Calculated properties

Formula	Symmetry	Functional	Result
monoclinic PdBa2P	#11	r²SCAN+rVV10	main component V_zz of the EFG tensor at P -3.11 ×10²¹ V/m²; η_Q(P) 0.51
monoclinic Ti2FrBr7	#11	r²SCAN+U+rVV10	main component V_zz of the EFG tensor at Fr 2.65 ×10²¹ V/m²; η_Q(Fr) 0.68; main component V_zz of the EFG tensor at Ti 6.32 ×10²¹ V/m²; η_Q(Ti) 0.02; Ti quadrupolar coupling magnitude 37.7 MHz; highest nuclear quadrupole resonance frequency of titanium 8.08 MHz